DFT results

formula & symmetry & system & method & Bi solution energy E$_{sol}$ [eV] & enthalpy of solution of Bi at saturation [eV] & Bi impurity relaxation volume Ω$_{rel}$ [Å³] \\
\hline
Hf1 N2 Y1 & R$\bar{3}$m, rhombohedral & dilute Bi solute & r2SCAN & 4.84 & 5.00 & 5.0 \\
C49 titanium disilicide & - & dilute Bi solute & r2SCAN & 2.92 & 2.92 & 15.8 \\
dimolybdenum carbide & P$\bar{3}$1m, trigonal & dilute Bi solute & r2SCAN & 4.98 & 4.98 & 10.0 \\
C2 Hf1 Ta1 & R$\bar{3}$m, rhombohedral & dilute Bi solute & r2SCAN & 6.04 & 6.04 & 8.3 \\
dicobalt nitride & Pnnm, orthorhombic & dilute Bi solute & r2SCAN & 4.37 & 4.37 & 18.8 \\